Calculated properties

interstitial O in a non-crystalline In-Ga-Zn mixed oxide (In:Ga:Zn = 1:3:6 by moles of metal), site hosting a peroxide anion at net defect charge 0, cation–O distances 1.88 Å (Ga) and 2.04 Å (Zn) for one atom, 1.99 Å (Ga) and 2.00 Å (Zn) for the other, electron chemical potential at the CBM, ½O2 reference state; HSE06 (relaxed in HSE06) (remark: a learned potential made the glass; not checked against measurements, and a related check on crystals missed; one site in one model); formation energy at charge 0: 1.21 eV; formation energy at charge -2: -1.03 eV
SiH2Cl adsorbed on Si-terminated ZrSi2(021) (axes c < a < b); rev-vdW-DF2 (remark: this method missed its lab check); E_form (ref. SiH4(g), HCl(g), H2(g)): -1.93 eV